Formula, Symmetry, Functional, Lowest Γ-point phonon frequency excluding acoustic modes (imaginary reported as negative) [cm-1]
Co4CuPt3, Cm, MACE-MPA-0 (machine-learned potential), 51.74